Calculated properties

- B2 IrAl [Pm-3m], (110) surface, 6.3 Å film: GGA-PBEsol surface energy σ 2.22 J/m^2
- SnSi₃C₄ [No. 215]: MACE-MPA-0 (machine-learned potential) volume per atom 11.8 Å3/atom
- GeHfSiN4 [P21/m]: GGA-PBEsol hole effective mass m_h* harmonically averaged over directions 1.574 mₑ
- FePtNi6 [Fm-3m]: LDA (VWN) DOS near E_F (about ±0.4 eV) 1.236 states/eV per atom, spin polarization near the Fermi level -49.31 %, highest spin magnetic moment among all atomic sites 2.931 μ_B
- GaAlP₂ [No. 160], neutral antisite aluminum on the phosphorus sublattice (next to 3 Ga and 1 P), 28-atom cell: r²SCAN total magnetization of the cell 1.999 μ_B, highest spin magnetic moment among all atomic sites 0.139 μ_B
- Si₂CGe [No. 160], neutral germanium vacancy, 28-atom cell: r²SCAN mean outward NN displacement Δr around the defect -0.370 angstrom, maximum host-atom displacement Δr_max 0.498 angstrom
- In₂Ga₃As₅ (100) [No. 44], 8.4 Å film: GGA-PBE calculated minimum direct band gap 0.970 eV; vs experimental value: Ga0.6In0.4As (alloy, F-43m): band gap = 0.9 eV (polycrystal, direct, n-type, extrapolated to 0 K, optical absorption)
- wurtzite GaN [P63mc], Zn substituting for Ga, 25% Zn: LDA (VWN) (remark: doubtful) total magnetization of the cell 0.000 μ_B, highest spin magnetic moment among all atomic sites 0.000 μ_B